Computed values

According to PET-MAD-S 1.6 (machine-learned potential), RaBi2O6 (radium bismuth oxide) [No. 162] has an elastic constant C44 of 38.33 GPa, a Poisson's ratio (Hill average) of 0.268, a longitudinal speed of sound in a polycrystal of 3.936 km/s, a transverse speed of sound in a polycrystal of 2.216 km/s and an elastic Debye temperature of 281.3 K. At the r²SCAN level, scheelite-type calcium molybdate shows an elastic constant C44 of 37.72 GPa, a Poisson's ratio (Hill average) of 0.291, a longitudinal speed of sound in a polycrystal of 5.735 km/s, a transverse speed of sound in a polycrystal of 3.112 km/s and an elastic Debye temperature of 439.4 K. Experiment gives CaMoO4 (I41/a) a C44 of 36.8 GPa (powellite, single crystal, 298 K), a Poisson's ratio of 0.29, a longitudinal speed of sound of 5.601 km/s (tetragonal, single crystal, 298 K, Hill average of single-crystal constants, adiabatic, ultrasonic pulse), a transverse speed of sound of 3.06 km/s (293 K, Hill average from single-crystal elastic constants) and a Debye temperature of 432.8 K (298 K, from elastic constants, Hill average from single-crystal elastic constants, ultrasonic pulse). At the MACE-MPA-0 (machine-learned potential) level, SnGe2SiS8 [No. 81] shows an elastic constant C44 of 21.18 GPa, a Poisson's ratio (Hill average) of 0.233, a longitudinal speed of sound in a polycrystal of 3.710 km/s, a transverse speed of sound in a polycrystal of 2.189 km/s and an elastic Debye temperature of 244.6 K. According to MACE-MPA-0 (machine-learned potential), Hf2ZrTaN4 (hafnium zirconium tantalum nitride) [No. 156] has an elastic constant C44 of 133.3 GPa, a Poisson's ratio (Hill average) of 0.271, a longitudinal speed of sound in a polycrystal of 6.267 km/s, a transverse speed of sound in a polycrystal of 3.511 km/s and an elastic Debye temperature of 515.4 K. According to MACE-MPA-0 (machine-learned potential), NaCd2GaO4 (sodium cadmium gallium oxide) [No. 121] has an elastic constant C44 of 42.52 GPa, a Poisson's ratio (Hill average) of 0.360, a longitudinal speed of sound in a polycrystal of 4.597 km/s, a transverse speed of sound in a polycrystal of 2.152 km/s and an elastic Debye temperature of 290.8 K. According to PET-MAD-S 1.6 (machine-learned potential), In2AlP2Bi [No. 164] has an elastic constant C44 of 9.79 GPa, a Poisson's ratio (Hill average) of 0.388, a longitudinal speed of sound in a polycrystal of 3.638 km/s, a transverse speed of sound in a polycrystal of 1.555 km/s and an elastic Debye temperature of 185.8 K. According to PET-OMat-S (machine-learned potential), CaMgGe (calcium magnesium germanide) [No. 129] has an elastic constant C44 of 33.93 GPa, a Poisson's ratio (Hill average) of 0.203, a longitudinal speed of sound in a polycrystal of 5.206 km/s, a transverse speed of sound in a polycrystal of 3.176 km/s and an elastic Debye temperature of 362.1 K. At the GGA-PBEsol level, CdInPTe [No. 160] shows an elastic constant C44 of 17.04 GPa, a Poisson's ratio (Hill average) of 0.324, a longitudinal speed of sound in a polycrystal of 3.800 km/s, a transverse speed of sound in a polycrystal of 1.939 km/s and an elastic Debye temperature of 209.5 K. At the SevenNet-0+D3(BJ) (machine-learned potential) level, BaMg5P4 (barium magnesium phosphide) [No. 164] shows an elastic constant C44 of 33.98 GPa, a Poisson's ratio (Hill average) of 0.302, a longitudinal speed of sound in a polycrystal of 5.831 km/s, a transverse speed of sound in a polycrystal of 3.105 km/s and an elastic Debye temperature of 371.2 K. At the HISS level, the Ru-Rh-Cd-Sn compound RuRhCdSn [No. 216] shows an elastic constant C44 of 107.5 GPa, a Poisson's ratio (Hill average) of 0.289, a longitudinal speed of sound in a polycrystal of 5.346 km/s, a transverse speed of sound in a polycrystal of 2.912 km/s and an elastic Debye temperature of 384.9 K. At the PET-MAD-S 1.6 (machine-learned potential) level, the Zr-Ag-In compound ZrAg2In4 [No. 123] shows an elastic constant C44 of 29.80 GPa, a Poisson's ratio (Hill average) of 0.315, a longitudinal speed of sound in a polycrystal of 3.613 km/s, a transverse speed of sound in a polycrystal of 1.877 km/s and an elastic Debye temperature of 223.1 K. At the PET-OMAD-S (machine-learned potential) level, Zr5TaSi4 (zirconium tantalum silicide) [No. 83] shows an elastic constant C44 of 92.34 GPa, a Poisson's ratio (Hill average) of 0.254, a longitudinal speed of sound in a polycrystal of 5.783 km/s, a transverse speed of sound in a polycrystal of 3.323 km/s and an elastic Debye temperature of 421.4 K. According to N12, IrIn2 [Fm-3m] has an elastic constant C44 of 39.29 GPa, a Poisson's ratio (Hill average) of 0.354, a longitudinal speed of sound in a polycrystal of 3.861 km/s, a transverse speed of sound in a polycrystal of 1.834 km/s and an elastic Debye temperature of 222.2 K. At the PET-MAD-S 1.6 (machine-learned potential) level, KGaSi (potassium gallium silicide) [No. 194] shows an elastic constant C44 of 17.61 GPa, a Poisson's ratio (Hill average) of 0.188, a longitudinal speed of sound in a polycrystal of 5.105 km/s, a transverse speed of sound in a polycrystal of 3.164 km/s and an elastic Debye temperature of 348.2 K. At the PET-OMat-S (machine-learned potential) level, Cd2SnSiP4 [No. 82] shows an elastic constant C44 of 45.59 GPa, a Poisson's ratio (Hill average) of 0.278, a longitudinal speed of sound in a polycrystal of 4.977 km/s, a transverse speed of sound in a polycrystal of 2.761 km/s and an elastic Debye temperature of 318.1 K. According to PET-OMat-S (machine-learned potential), TiInSb (titanium indium antimonide) [No. 129] has an elastic constant C44 of 24.55 GPa, a Poisson's ratio (Hill average) of 0.376, a longitudinal speed of sound in a polycrystal of 3.815 km/s, a transverse speed of sound in a polycrystal of 1.700 km/s and an elastic Debye temperature of 203.3 K.